formula & space group & system & method & remark & result \\
\hline
CaMgSe2 & R-3m & - & PET-OMAD-S (machine-learned potential) & - & elastic constant C$_{44}$ 38.27 GPa; polycrystalline Poisson's ratio ν (Hill average) 0.230; polycrystalline longitudinal elastic wave velocity v$_{l}$ 4.944 km s⁻¹; aggregate shear-wave velocity V$_{S}$ 2.927 km s⁻¹; θ$_{D}$ from elastic constants 341.4 K \\
RhMgBa$_{2}$ & R3m & - & GGA-PBEsol & - & elastic constant C$_{44}$ 3.09 GPa; Drude plasma energy ħω_p averaged over directions 2.907 eV; intraband plasma frequency ω$_{p}$ (E ∥ ab) 2.955 eV; Drude plasma energy ħω_p along the c axis 2.809 eV; directionally averaged resistivity–mean free path product 20.52 10⁻¹⁶ Ω m²; (ρλ)_ab 19.89 10⁻¹⁶ Ω m² \\
Rb$_{2}$TeCl$_{6}$ & I4/m & - & SevenNet-l3i5 (machine-learned potential) & - & elastic constant C$_{44}$ 1.73 GPa; maximum phonon frequency at Γ (simulation cell) 270.7 cm⁻¹; polycrystalline Poisson's ratio ν (Hill average) 0.363; polycrystalline longitudinal elastic wave velocity v$_{l}$ 2.023 km s⁻¹; aggregate shear-wave velocity V$_{S}$ 0.939 km s⁻¹; θ$_{D}$ from elastic constants 98.16 K \\
Hf$_{2}$SiN$_{4}$ & P$\bar{3}$m1 & - & SevenNet-0 (machine-learned potential) & doubtful: the cell is unstable against strain in DFT & elastic constant C$_{44}$ 11.91 GPa; polycrystalline Poisson's ratio ν (Hill average) 0.412 \\
Sn$_{4}$AuRu & P4/mmm & - & PET-OMat-S (machine-learned potential) & - & elastic constant C$_{44}$ 14.08 GPa; polycrystalline Poisson's ratio ν (Hill average) 0.394; polycrystalline longitudinal elastic wave velocity v$_{l}$ 3.209 km s⁻¹; aggregate shear-wave velocity V$_{S}$ 1.344 km s⁻¹; θ$_{D}$ from elastic constants 157.6 K \\
Ti$_{2}$Ta$_{2}$CN & P$\bar{3}$m1 & - & PET-MAD-S 1.6 (machine-learned potential) & - & elastic constant C$_{44}$ 78.14 GPa; polycrystalline Poisson's ratio ν (Hill average) 0.279; polycrystalline longitudinal elastic wave velocity v$_{l}$ 5.813 km s⁻¹; aggregate shear-wave velocity V$_{S}$ 3.216 km s⁻¹; θ$_{D}$ from elastic constants 452.1 K \\
Co$_{3}$SiAl$_{2}$ & P4/mmm & - & HSE12 & doubtful & elastic constant C$_{44}$ 123.3 GPa; polycrystalline Poisson's ratio ν (Hill average) 0.199; polycrystalline longitudinal elastic wave velocity v$_{l}$ 6.771 km s⁻¹; aggregate shear-wave velocity V$_{S}$ 4.153 km s⁻¹; θ$_{D}$ from elastic constants 611.3 K \\
Au$_{3}$Na$_{2}$KSb$_{2}$ & R$\bar{3}$m & - & SG4 & - & elastic constant C$_{44}$ 19.66 GPa; maximum phonon frequency at Γ (simulation cell) 199.2 cm⁻¹; polycrystalline Poisson's ratio ν (Hill average) 0.268; polycrystalline longitudinal elastic wave velocity v$_{l}$ 2.639 km s⁻¹; aggregate shear-wave velocity V$_{S}$ 1.485 km s⁻¹; θ$_{D}$ from elastic constants 167.2 K \\
SrLiSF & P4/nmm & - & PET-MAD-S 1.6 (machine-learned potential) & - & elastic constant C$_{44}$ 36.76 GPa; polycrystalline Poisson's ratio ν (Hill average) 0.235; polycrystalline longitudinal elastic wave velocity v$_{l}$ 5.377 km s⁻¹; aggregate shear-wave velocity V$_{S}$ 3.163 km s⁻¹; θ$_{D}$ from elastic constants 401.9 K \\
RhZrAs & F$\bar{4}$3m & - & GGA-PBEsol & - & elastic constant C$_{44}$ 74.24 GPa; polycrystalline Poisson's ratio ν (Hill average) 0.328; polycrystalline longitudinal elastic wave velocity v$_{l}$ 5.524 km s⁻¹; aggregate shear-wave velocity V$_{S}$ 2.793 km s⁻¹; θ$_{D}$ from elastic constants 353.6 K \\
Mg$_{2}$Na$_{2}$SbP & P4/nmm & 2 + 2 superlattice & PET-OMat-S (machine-learned potential) & - & elastic constant C$_{44}$ 14.94 GPa; polycrystalline Poisson's ratio ν (Hill average) 0.262; polycrystalline longitudinal elastic wave velocity v$_{l}$ 4.475 km s⁻¹; aggregate shear-wave velocity V$_{S}$ 2.542 km s⁻¹; θ$_{D}$ from elastic constants 288.8 K \\
Al$_{2}$Co & P$\bar{6}$2m & - & PET-OMat-S (machine-learned potential) & - & elastic constant C$_{44}$ 64.90 GPa; polycrystalline Poisson's ratio ν (Hill average) 0.292; polycrystalline longitudinal elastic wave velocity v$_{l}$ 6.843 km s⁻¹; aggregate shear-wave velocity V$_{S}$ 3.707 km s⁻¹; θ$_{D}$ from elastic constants 522.2 K \\
Pt$_{4}$Mo & I4/m & - & PET-OMat-S (machine-learned potential) & - & elastic constant C$_{44}$ 136.6 GPa; polycrystalline Poisson's ratio ν (Hill average) 0.328; polycrystalline longitudinal elastic wave velocity v$_{l}$ 4.560 km s⁻¹; aggregate shear-wave velocity V$_{S}$ 2.307 km s⁻¹; θ$_{D}$ from elastic constants 309.1 K \\
IrV$_{2}$C & R3m & - & PET-OMat-S (machine-learned potential) & - & elastic constant C$_{44}$ 111.0 GPa; polycrystalline Poisson's ratio ν (Hill average) 0.278; polycrystalline longitudinal elastic wave velocity v$_{l}$ 6.347 km s⁻¹; aggregate shear-wave velocity V$_{S}$ 3.522 km s⁻¹; θ$_{D}$ from elastic constants 516.1 K \\
NaCuInGaTe4 & I-4 & - & PET-OMAD-S (machine-learned potential) & - & elastic constant C$_{44}$ 7.66 GPa; polycrystalline Poisson's ratio ν (Hill average) 0.397; polycrystalline longitudinal elastic wave velocity v$_{l}$ 3.023 km s⁻¹; aggregate shear-wave velocity V$_{S}$ 1.249 km s⁻¹; θ$_{D}$ from elastic constants 133.1 K \\
In4Al2PAs5 & P3m1 & - & PET-OMAD-S (machine-learned potential) & - & elastic constant C$_{44}$ 23.95 GPa; polycrystalline Poisson's ratio ν (Hill average) 0.298; empirically estimated Vickers hardness 4.214 GPa; polycrystalline longitudinal elastic wave velocity v$_{l}$ 4.449 km s⁻¹; aggregate shear-wave velocity V$_{S}$ 2.385 km s⁻¹; θ$_{D}$ from elastic constants 268.0 K \\